formula & symmetry & system & theory & maximum dynamically screened moment of a d shell in the paramagnetic state [μ_B] & highest instantaneous on-site magnetic moment of the d electrons [μ_B] & quasiparticle mass enhancement \\
\hline
tetragonal Ti₃Co₅Al₂ & #123 & +2.4% biaxial strain in the (001) plane & PBEsol+DMFT & 0.397 & 1.604 & 1.485 \\